According to rev-vdW-DF2//r2SCAN+rVV10, an inhibitor layer of bis(dimethylamino)dimethylsilane (bound by SiMe2(NMe2)2 + H* → SiC4H12N* + C2H7N) on a-TiO2 with a surface OH coverage of 4.1 per nm² (1.46 nm² periodic slab model) (remark: r2SCAN+rVV10 missed its lab check on layers' densities and losses; one patch of a glass that a learned potential made) has a ΔE per molecule added, θ = 0 → 0.7 nm⁻² of -1.34 eV, a ΔE per molecule added, θ = 0.7 → 1.4 nm⁻² of -1.25 eV, a ΔE per molecule added, θ = 1.4 → 2 nm⁻² of -0.93 eV and a ΔE per molecule added, θ = 2 → 2.7 nm⁻² of -0.51 eV. According to r2SCAN+rVV10, HfCl4 adsorbed on a full inhibitor layer of trimethylamine (bound by NMe3 → C3H8N* + ½ H2; 3.4 per nm²) on clean (110) surface of tungsten (1.48 nm² periodic slab model) (remark: not checked against measurements; it binds more strongly between the inhibitors) has an adsorption energy for molecular (undissociated) adsorption, negative if favorable of -0.52 eV.